First-principles data

Q: What does r2SCAN meta-GGA give for the magnesium tin fluoride MgSnF$_{4}$ in Cmc2$_{1}$?
A: The calculated least direct gap is 5.05 eV and the calculated band gap with spin-orbit coupling is 4.86 eV.

Task: estimate the HSE06 hybrid DFT result for the thallium palladium selenide Tl$_{2}$PdSe$_{2}$ in Pbam.
Answer: calculated least direct gap 0.85 eV, calculated band gap with spin-orbit coupling 0.11 eV and calculated least direct gap with spin-orbit coupling 0.77 eV